{"compound": "monoclinic LiAuP2", "space_group": "Cc", "system": "neutral phosphorus vacancy (4-fold site), 32-atom cell", "method": "DFT-HSE06", "calculated widest DOS gap near the Fermi level EF [eV]": 0.852, "calculated energy of the lowest unoccupied state relative to the highest occupied state [eV]": 0.000}